NiCoO₂ (R3̄m, #166), under biaxial strain of +1.2% in the (112̄0) plane by DFT-PBE -> magnetic moment per atom 0.25 Bohr magnetons per atom